La5NS4 [R-3m, rhombohedral], (11-20) surface, 6.0 Å thick film
functional: HISS
N(E) within ~0.2 eV of EF: 0.418 states/eV per atom

TiIn, (001) surface slab, thickness ≈ 10 Å, indexed as {10-10} in the underlying hexagonal cell, Au substituted for the outermost In
functional: r²SCAN
N(E) within ~0.2 eV of EF: 0.887 states/eV per atom
spin polarisation near the Fermi level: 28.20 %
max. atomic spin moment ms: 1.472 μB

L12 ScRh3, (311) surface, 4.7 Å thick film
functional: r²SCAN
N(E) within ~0.2 eV of EF: 1.561 states/eV per atom

Pd4Si [P4/nbm, tetragonal], (101) surface, 9.1 Å thick film
functional: MS-B86bl
N(E) within ~0.2 eV of EF: 0.432 states/eV per atom